DFT results

compound, symmetry, system, method, remark, result
AuAgK2Se2, Amm2, -, PBEsol, -, bulk elastic modulus 35 GPa
Sc2N, R-3m, -, r²SCAN, -, formation energy from the elements -1.42 eV atom⁻¹
Mg8PdAu2, Immm, "(001) surface, 18.7 Å film", r2SCAN+SOC, -, calculated E_gap 0.00 eV
ordered Na0.5Li0.5O (11-20) surface, P63/mmc, 6.6 Å film, r2SCAN+D4, -, surface energy σ 0.90 J/m²
ordered Sc2CS0.5Se0.5 (11-20) surface, P-6m2, 5.2 Å film, HISS+SOC, doubtful: this k-mesh is coarse for a metal, valence band maximum below the vacuum level 4.53 eV
RhRu, -, "thin film exposing the (10-11) face, about 9 Å thick ({20-21} on the underlying hexagonal axes), with Co for the outermost Rh", PBEsol, -, magnetic moment per atom 0.28 μB per atom
In2Cu9Zr, R-3m, "neutral vacant indium site, 36-atom cell, from the pure elements", MACE-MPA-0 (machine-learned potential), -, energy of formation 1.27 eV
CrMo2TaN2, P4mm, "lead substitutional on tantalum, 1 in 4", PBEsol+DMFT, -, largest long-lived d-shell local moment in the paramagnetic state 2.312 μB; instantaneous d-shell moment (maximum over sites) 2.814 μB
GaAg2Ca (100) surface, Pnma, 11.6 Å film, PBEsol, -, surface energy σ 0.98 J/m²
Zn3NiZr4, P4/mmm, "copper substitutional on zinc (site 2 of 2), 1 in 12", r²SCAN, -, substitutional energy 0.37 eV
ordered Ge0.75Si0.25C, P-6m2, "neutral vacant silicon site, 32-atom cell", LDA, -, M_tot per cell 0.023 μB; highest spin magnetic moment among all atomic sites 0.002 μB
tantalum monoarsenide, Cmcm, -, rVV10, -, density of states N(E) averaged over approximately EF ± 0.4 eV 0.484 states/eV per atom
Co2Y3 (0001) surface, P-3m1, 11.6 Å film, PET-OMat-S (machine-learned potential), -, surface energy σ 0.58 J/m²
Cr3Hf4C2N5, R3m, -, PET-OMat-S (machine-learned potential), -, polycrystalline shear modulus in the Voigt-Reuss-Hill approximation 105.4 GPa; Hill Young's modulus EH 271.4 GPa; elastic stiffness c11 432.1 GPa; elastic stiffness c12 134.1 GPa; elastic stiffness c13 130.0 GPa; elastic stiffness c33 292.5 GPa
IrPd3Yb2, R-3m, -, SevenNet-l3i5 (machine-learned potential), -, bulk elastic modulus 128 GPa
ZnPd4Ca2Ge3, P-4m2, "silver substitutional on palladium (site 1 of 3), 1 in 16", PET-OMAD-S (machine-learned potential), -, substitutional energy 1.10 eV